Simulation summary

When AuCoAs2 [P-3m1] is calculated with LAK, the density of states within about 0.2 eV of the Fermi level is 0.672 states/eV per atom and the mean Fermi velocity is 3.841 10⁵ m/s.